compound & symmetry & case & method & remark & result & observed \\
\hline
MgSe$_2$Zn & R3m & - & vdW-DF-cx+U & - & m$_h$* (harmonic average over directions) 0.348 mₑ & - \\
WMoGe2Si2 & P4mm & Ga substituting for Ge (next to 1 Mo, 5 Si and 4 W), 6.25% Ga & rev-vdW-DF2 & - & mean density of states in a window of roughly ±0.4 eV centred on E$_F$ 0.196 states/eV per atom & - \\
HfTi4Se10 & P-3m1 & Ta substituting for Ti (site 2 of 2), 1 in 12 & PBE+D3(BJ) & - & lattice constant a 3.532 Å; c-axis length 29.52 Å; average distance from the dopant site to its 6 nearest neighbors 2.585 Å; per-atom volume change ΔV/V$_0$ 0.198 % & - \\
TaMoCuAl5 & P4/mmm & Ge replacing Al (next to 6 Al, 2 Cu, 2 Mo and 2 Ta), 1 in 20 & DFT (PBEsol) & - & substitution energy -0.12 eV & - \\
BiFe$_2$O$_6$Sc & R3 & neutral vacant Bi site (VBi), simulation box of 40 atoms & DFT (PBE) & - & mean outward relaxation of the nearest neighbours around the defect 0.074 Å; displacement d$_{max}$ of the most displaced host atom 0.343 Å & - \\
Se$_2$W & - & two-dimensional structure & DFT (PBE) & - & mean in-plane stiffness (2D Young's modulus) 116.0 N/m & - \\
CuZnSe2 & R3m & (11-20) surface, 7.8 Å film & PBE+D3(BJ) & - & mean density of states in a window of roughly ±0.2 eV centred on E$_F$ 0.541 states/eV per atom & - \\
AlAs$_3$Ga$_2$ & Imm2 & +0.75% biaxial strain in the (001) plane & DFT (PBEsol) & - & lattice constant a 4.044 Å; length of lattice vector b 12.12 Å & - \\
CaLa5 & C2/m & - & BLYP & doubtful: it includes the strain energy of another functional's geometry & E$_{form}$ 0.02 eV per atom & - \\
GeHfSi$_3$Ti & Cm & Mo incorporated on the Ti sublattice (MoTi) (site 1 of 2), sublattice concentration 1/4 & PET-OMat-S (machine-learned potential) & - & substitution energy 1.28 eV & - \\
Cs2PtC2 & P-3m1 & - & DFT (PBEsol) & doubtful & mean clamped-ion dielectric constant 6.955 & - \\
Sr2NbTiO6 & P4/mmm & - & MS2 & - & calculated electronic band gap 0.00 eV & - \\
CNZr$_2$(11$\bar{2}$0) slab & R$\bar{3}$m & 9.8 Å thick layer & DFT (PBE) & - & electron work function 2.73 eV & - \\
EuPb$_3$Te$_4$ & Pm$\bar{3}$m & Sb incorporated on the Te sublattice (SbTe) (next to 6 Pb), 25% Sb doping & DFT (PBE) & - & lattice constant a 6.537 Å; average distance from the dopant site to its 6 nearest neighbors 3.268 Å; per-atom volume change ΔV/V$_0$ -1.714 % & - \\
D023 Al$_3$Hf(100) slab & - & 10.0 Å thick layer & MACE-MPA-0 (machine-learned potential) & - & surface energy γ 1.62 J/m² & - \\
Ag$_2$AlGaO$_4$ & P$\bar{3}$m1 & Si incorporated on the Ga sublattice (SiGa), sublattice concentration 1/4 & DFT (PBEsol) & - & substitution energy -1.39 eV & - \\
Hf$_2$N$_6$NbTaZr$_2$ & C2 & - & DFT (PBEsol) & - & calculated density 11.09 g/cc; avg. NN distance r$_{NN}$ 2.213 Å; lattice constant a 5.471 Å; length of lattice vector b 9.516 Å; c-axis length 5.468 Å; β (conventional cell) 109.3 deg & - \\
fcc Ti & - & neutral single vacancy (VTi), simulation box of 27 atoms & DFT (PBEsol) & - & mean outward relaxation of the nearest neighbours around the defect 0.044 Å; displacement d$_{max}$ of the most displaced host atom 0.044 Å & - \\
InN & - & (110)-oriented film, about 11 Å thick, with aluminum in place of the outermost indium & DFT (PBE) & - & electron affinity χ 4.90 eV & - \\
N$_2$SiZn & R3m & - & DFT (PBE) & - & effective mass of electrons 0.22 mₑ & - \\
2H-NbS2 & P63/mmc & sheet, 3 layers & PBE+SOC & - & electron work function 6.11 eV & - \\
CdO & P4$_2$/mnm & In incorporated on the Cd sublattice (InCd), sublattice concentration 1/16 & DFT (r2SCAN) & - & lattice constant a 6.096 Å; c-axis length 3.657 Å; average distance from the dopant site to its 4 nearest neighbors 2.081 Å; per-atom volume change ΔV/V$_0$ 0.099 % & - \\
AlBN$_2$(100) slab & Pmn2$_1$ & 7.1 Å thick layer & PBE0@PBE & - & ionization energy 6.50 eV & - \\
Au$_4$Ti & I4/m & - & DFT (r2SCAN) & - & E$_{form}$ -0.31 eV per atom & - \\
HfO$_5$W & Pm & N incorporated on the O sublattice (NO) (site 4 of 5), 10% N doping & DFT (r2SCAN) & - & lattice constant a 3.957 Å; length of lattice vector b 3.818 Å; c-axis length 6.583 Å; average distance from the dopant site to its 3 nearest neighbors 2.083 Å; per-atom volume change ΔV/V$_0$ 3.185 % & - \\
GaInLi$_3$ & R3m & - & DFT (PBEsol) & without LO-TO splitting & ω$_{max}$(Γ) 373 cm-1 & - \\
HfTaO4 & P4/mmm & - & DFT (PBE) & - & calculated electronic band gap 0.00 eV & - \\
Pb$_5$S$_2$Se$_3$(110) slab & C2/m & 8.2 Å thick layer & DFT (PBE) & - & avg. NN distance r$_{NN}$ 2.782 Å; slab thickness between the outermost nuclei 7.027 Å; shortest interatomic contact 2.694 Å & - \\
rutile O$_2$V(001) slab & - & 4.3 Å thick layer & DFT (PBE) & - & electron work function 4.94 eV & O2V (P21/c): work function 4.81 eV \\
BaSrNb2O6 & P4/mmm & neutral Nb vacancy, 30-atom cell & DFT (r2SCAN) & - & mean density of states in a window of roughly ±0.4 eV centred on E$_F$ 0.103 states/eV per atom & - \\
trigonal Te(0001) slab & - & 9.9 Å thick layer & DFT (PBE) & - & electron work function 4.42 eV & Te (P3121): work function 4.7 eV (polycrystal, preferred literature value) \\
Hf2Ta3C5 & R-3m & N substituting for C (site 2 of 3), 6.67% N & DFT (PBE) & - & mean density of states in a window of roughly ±0.4 eV centred on E$_F$ 0.251 states/eV per atom & - \\